crystal, space group, case, method, remark, result
ScInN2, -, "(010) slab, approx. thickness 9 Å, Y instead of the outermost Sc", DFT-PBEsol, -, mean NN distance 2.255 Å; vertical distance between the top and bottom atoms 7.055 Å; distance from a substituent to the closest unsubstituted atom of the slab 2.283 Å
CoNiSi4(100) surface, "Pmmn, No. 59", 5.6 Å thin film, DFT-PBEsol, -, mean NN distance 2.293 Å; vertical distance between the film's topmost and bottommost nuclei 3.857 Å; smallest interatomic separation 2.277 Å
emplectite (CuBiS2), -, "(010) facet, 7.8 Å thin film", DFT-PBEsol, -, mean NN distance 2.307 Å; vertical distance between the film's topmost and bottommost nuclei 6.456 Å; smallest interatomic separation 2.214 Å
CuSnO2, "P4mm, No. 99", "freestanding sheet, 4L", PBE+D3(BJ), -, mean NN distance 2.030 Å; vertical distance between the top and bottom atoms 14.12 Å; mean interlayer distance 4.194 Å
2H-LiNbS2, P63/mmc, "(11-20) surface, 8.4 Å film", DFT-PBE, -, mean NN distance 2.449 Å; vertical distance between the film's topmost and bottommost nuclei 6.996 Å; smallest interatomic separation 2.379 Å
BaSrRuO4, I4mm, "(100) surface, 9.7 Å film", DFT-PBEsol, -, mean NN distance 2.150 Å; vertical distance between the film's topmost and bottommost nuclei 8.063 Å; smallest interatomic separation 1.887 Å
NbSe2, P63/mmc, "sheet, 1 layer", PBE+D3(BJ), -, mean NN distance 2.599 Å; vertical distance between the top and bottom atoms 3.367 Å; length of lattice vector a 3.429 Å
β-tin(100) surface, "I41/amd, No. 141", 11.7 Å thin film, DFT-PBEsol, -, mean NN distance 2.971 Å; vertical distance between the film's topmost and bottommost nuclei 8.835 Å; smallest interatomic separation 2.971 Å
BN, F-43m, "(110) surface, 7.7 Å film", DFT-r2SCAN, -, mean NN distance 1.511 Å; vertical distance between the film's topmost and bottommost nuclei 6.383 Å; smallest interatomic separation 1.454 Å
InAlAsSb, P3m1, "(11-20) surface, 10.8 Å film", DFT-PBEsol, -, mean NN distance 2.544 Å; vertical distance between the film's topmost and bottommost nuclei 9.221 Å; smallest interatomic separation 2.412 Å
ilmenite-type magnesium metastannate(0001) surface, "R-3, No. 148", 4.7 Å thin film, DFT-PBEsol, -, mean NN distance 1.940 Å; vertical distance between the film's topmost and bottommost nuclei 3.129 Å; smallest interatomic separation 1.908 Å
PdNi2(10-10) surface, "P-3m1, No. 164", 11.4 Å thin film, DFT-PBE, -, mean NN distance 2.464 Å; vertical distance between the film's topmost and bottommost nuclei 9.676 Å; smallest interatomic separation 2.397 Å
ZrAlN2, P-3m1, "(10-10) surface, 5.2 Å film", DFT-PBE, -, mean NN distance 2.033 Å; vertical distance between the film's topmost and bottommost nuclei 3.698 Å; smallest interatomic separation 1.984 Å
CrAsSe4, "P2/m, No. 10", "freestanding sheet, 1 monolayer", rev-vdW-DF2, -, mean NN distance 2.493 Å; vertical distance between the top and bottom atoms 3.012 Å; length of lattice vector a 3.454 Å; unit-cell edge length b 6.406 Å
EuO, -, "(110) film, about 9 Å thick, with Gd for the outermost Eu", DFT-PBEsol, -, mean NN distance 2.368 Å; vertical distance between the top and bottom atoms 6.957 Å; distance from a substituent to the closest unsubstituted atom of the slab 2.368 Å
VPt3Se8, "P-3m1, No. 164", "freestanding sheet, 2L", PBE+D3(BJ), -, mean NN distance 2.502 Å; vertical distance between the top and bottom atoms 7.808 Å; mean interlayer distance 5.062 Å
ScTaGe4, F222, "(110) surface, 4.5 Å film", DFT-PBE, -, mean NN distance 2.578 Å; vertical distance between the film's topmost and bottommost nuclei 3.288 Å; smallest interatomic separation 2.547 Å
Co2NiSi6, Immm, "(100) surface, 7.6 Å film", DFT-PBE, -, mean NN distance 2.321 Å; vertical distance between the film's topmost and bottommost nuclei 5.874 Å; smallest interatomic separation 2.291 Å
magnesium metasilicate ilmenite(0001) surface, -, 9.2 Å thin film, DFT-PBE, -, mean NN distance 1.824 Å; vertical distance between the film's topmost and bottommost nuclei 7.451 Å; smallest interatomic separation 1.759 Å
rock salt titanium carbide(110) surface, "Fm-3m, No. 225", 9.2 Å thin film, DFT-PBE, -, mean NN distance 2.085 Å; vertical distance between the film's topmost and bottommost nuclei 7.598 Å; smallest interatomic separation 2.026 Å
NiAu, C2/m, "(001) surface, 4.3 Å film", DFT-PBEsol, -, mean NN distance 2.505 Å; vertical distance between the film's topmost and bottommost nuclei 2.804 Å; smallest interatomic separation 2.407 Å
Hf2CN(10-10) surface, "P-3m1, No. 164", 8.2 Å thin film, DFT (LDA), -, mean NN distance 2.199 Å; vertical distance between the film's topmost and bottommost nuclei 6.837 Å; smallest interatomic separation 2.154 Å
ThPd2Si2, I4/mmm, "(100) surface, 10.4 Å film", DFT-r2SCAN, -, mean NN distance 2.556 Å; vertical distance between the film's topmost and bottommost nuclei 8.632 Å; smallest interatomic separation 2.345 Å
KHgSb(11-20) surface, "P63/mmc, No. 194", 7.2 Å thin film, DFT-PBEsol, -, mean NN distance 2.956 Å; vertical distance between the film's topmost and bottommost nuclei 5.335 Å; smallest interatomic separation 2.679 Å
Mn3Pt(0001) surface, "P63/mmc, No. 194", 7.9 Å thin film, DFT (LDA), doubtful, mean NN distance 2.326 Å; vertical distance between the film's topmost and bottommost nuclei 5.962 Å; smallest interatomic separation 2.251 Å
ZrHfN2(110) surface, "P4/mmm, No. 123", 4.5 Å thin film, DFT-PBEsol, -, mean NN distance 2.195 Å; vertical distance between the film's topmost and bottommost nuclei 2.347 Å; smallest interatomic separation 2.156 Å
CoPd(110) surface, "Pmmm, No. 47", 8.5 Å thin film, DFT-PBEsol, -, mean NN distance 2.463 Å; vertical distance between the film's topmost and bottommost nuclei 6.567 Å; smallest interatomic separation 2.323 Å
antifluorite Mg2Ge, Fm-3m, "(111) surface, 11.0 Å film", DFT-PBEsol, -, mean NN distance 2.720 Å; vertical distance between the film's topmost and bottommost nuclei 8.835 Å; smallest interatomic separation 2.684 Å
HfCoNiSi2, I-4m2, "(100) surface, 3.7 Å film", DFT-PBE, -, mean NN distance 2.260 Å; vertical distance between the film's topmost and bottommost nuclei 3.026 Å; smallest interatomic separation 2.207 Å
Ti2NCl(11-20) surface, "P-6m2, No. 187", 4.5 Å thin film, DFT-PBE, -, mean NN distance 2.129 Å; vertical distance between the film's topmost and bottommost nuclei 5.788 Å; smallest interatomic separation 2.000 Å
PtSn4(001) surface, "Ccce, No. 68", 13.1 Å thin film, DFT-PBE, -, mean NN distance 2.736 Å; vertical distance between the film's topmost and bottommost nuclei 11.84 Å; smallest interatomic separation 2.664 Å
omega-phase titanium(11-20) surface, -, 4.5 Å thin film, DFT-PBEsol, doubtful, mean NN distance 2.637 Å; smallest interatomic separation 2.614 Å